First-principles data

r2SCAN+rVV10 run on VPo2 (C2/m) finished: energy of formation = -0.2 eV per atom